Simulation summary

optB88-vdW//rev-vdW-DF2 run on the reaction Ru(C2H5)Cp(CO)2* → Ru(cyclo[CCHCHCHCH])(C2H5)(CO)2* + H* on Ru(10-15) precovered with 11.8 H per nm², 1.69 nm² cell (remark: the same calculation in rev-vdW-DF2 missed its lab check on clean surfaces' barriers; only an estimate, as no saddle converged; it binds differently on the clean surface) finished: difference in gas-referenced transition-state energy between the covered and clean surfaces (covered − clean) = 1.67 eV